First-principles data

Crystal	Symmetry	System	Method	Remark	¹⁴N quadrupole coupling constant e²qQ/h [MHz]	Voronoi spin population of the atom [electrons]
β-silicon nitride	P63/m	manganese incorporated on the silicon sublattice, charge -2, spin 5/2, about Cs symmetry, nucleus: N with 3 Si at 1.73 to 1.76 Å, 3.05 Å from the atom with the most spin	r2SCAN on HSE06 geometries	-	-2.35	0.019
2H-aluminum nitride	-	interstitial oxygen, charge -1, spin 1/2, about Cs symmetry, nucleus: N with 4 Al at 1.77 to 2.05 Å and 1 O at 2.03 Å, with the most spin	r2SCAN on HSE06 geometries	this charge is never the stable one	3.74	0.577
wurtzite gallium nitride	-	lithium incorporated on the gallium sublattice, charge +1, spin 3/2, about Cs symmetry, nucleus: N with 3 Ga at 1.95 Å and 1 Li at 2.20 Å, with the most spin, mean of 3 alike	r2SCAN on HSE06 geometries	a lower, rearranged state exists; the ground state is unsure	2.30	0.566